Computed values

Compound & Space group & System & Theory & Remark & net magnetic moment μ [μ_B/atom] \\
\hline
trigonal Eu2 O3 & P-3m1, #164 & on the lattice of Lu2O3 & PBEsol+SOC & - & 2.38 \\
tetragonal Ag6 Mn1 Ti1 & P4/mmm, #123 & - & BEEF-vdW & - & 0.84 \\
MnCdAl2 & I4/mmm & - & PBEsol+SOC & not the ground state & 0.30 \\
hexagonal Ni7 Ti1 & P-6m2, #187 & on the lattice of VNi7 & HSE06 & - & 0.43 \\
Cr4ZrSe8 & P-3m1 & +2.25% biaxial strain in the (0001) plane & OFR2 & - & 0.87 \\
tetragonal Li2 Mn1 Si1 Te4 & I-42m, #121 & - & HSE06 & - & 0.62 \\
monoclinic Co4 Ni3 Pt1 & P2/m, #10 & - & vdW-DF2 & - & 1.11 \\
Hf2Pt2Co2ZnGa & P-4m2 & +2.25% uniaxial strain along [110] & optB88-vdW & - & 0.22 \\